Calculated properties

At the r²SCAN+rVV10 level, a slab model of the antipolar orthorhombic Pbca Hf0.5Zr0.5O2 (210) surface (free-standing, 8 cation layers) (indices defined for lattice constants 10.0, 5.2, 5.1 Å, hafnium and zirconium occupying alternate planes, nothing adsorbed) (remark: not checked against measurements; the k-mesh can miss a band edge) shows an EEA from the bulk CB edge on the high-vacuum-level side of the film of 1.82 eV and an electron affinity from the bulk CBM at the surface with the lower vacuum level of 1.71 eV.

According to r²SCAN ΔSCF, the H–S complex (H_i–S_O) in quartz (SiO2) (space group P3221) (charge +1, atom: O with 2 Si at 1.59 to 1.64 Å, 2.9 Å from the defect) (remark: such values missed their lab check) has an O 1s BE shift vs. pristine crystal of 1.10 eV, an initial-state component of the oxygen 1s XPS chemical shift, referenced to the defect-free host of 1.28 eV and a screening contribution to the O 1s binding-energy shift with respect to the pristine crystal of -0.18 eV.